Within HSE06 ΔSCF on r²SCAN+rVV10 geometries, a C atom (in a molecule with no bond to the surface; bonded to 3 H and Si; one of 3 alike) of intact adsorbed SiMe3Cl on am-SiO2 with a surface OH concentration of 4.1 per nm² (adsorption density 0.69 nm⁻²) (remark: not checked against measurements; one small patch, and a learned potential made the glass; the surface is metastable, as it has a lower form) is found to have a core-level C 1s binding-energy shift (relative to C bonded to 3 H and Si in gaseous SiMe3Cl) of -0.66 eV.
Within harmonic transition-state theory on optB88-vdW//rev-vdW-DF2, CH3OH* + O* -> CH3O* + OH* on Mo (110) (remark: the same calculation in rev-vdW-DF2 missed its lab check on barriers) is found to have a log10 of the backward rate constant in s⁻¹ (300 °C, per site at unit coverages) of 8.0.